Simulation summary

r2SCAN+SOC gives tetragonal RhPt2Sn (space group P4/mmm) (uniaxially strained by +1.2% along [110]) a density of states within about 0.2 eV of the Fermi level of 0.591 states/eV per atom, a mean Fermi velocity of 3.025 10⁵ m/s, an energy relative to the unstrained cell of 1.826 meV/atom and a uniaxial stress, positive in tension of 2.878 GPa. r2SCAN predicts that trigonal Cu2Al3 (space group P-3m1) (constrained to the Ru2Al3 lattice) has a density of states within about 0.2 eV of the Fermi level of 0.248 states/eV per atom. r2SCAN gives trigonal InScMo2O8 (space group P-3m1) (constrained to the InAlMo2O8 lattice) a calculated band gap of 2.30 eV. HSE06 predicts that orthorhombic MgAg2SiS4 (space group Pmn2_1) has a calculated band gap of 2.85 eV.